DFT results

compound  symmetry  case  method  result
La5YSb6  C2/m  -  PET-OMAD-S (machine-learned potential)  E$_{form}$ -1.09 eV/atom
AgRbH$_{2}$Br$_{4}$  I222  chlorine-on-bromine substitution, on 1 of 16 sublattice sites  DFT (r2SCAN)  lattice parameter along the a axis 6.351 Å; cell parameter along the b axis 8.068 Å; unit-cell parameter c 8.732 Å; mean distance between the dopant and the closest atom 1.369 Å; change in cell volume per atom -0.179 %